Calculated properties

When the (110) surface of Ta3Mo3C4 (P4mm, No. 99) (8.8 Å thick) is calculated with HSE06 hybrid DFT, the calculated band gap E_g is 0.00 eV.